a single Mo adatom on Cu(111) with Mn in a quarter of its top layer
functional: transition-state theory on PBEsol
remark: not checked against measurements; functionals disagree on its spin; the added element's arrangement is assumed; the prefactor is assumed, and may be tenfold off
rate per path of exchange with a surface atom (25 °C): 8.8e-12 s⁻¹
rate per path of exchange with a surface atom (100 °C): 4.9e-07 s⁻¹
rate per path of exchange with a surface atom (250 °C): 0.13 s⁻¹
rate per path of exchange with a surface atom (400 °C): 130 s⁻¹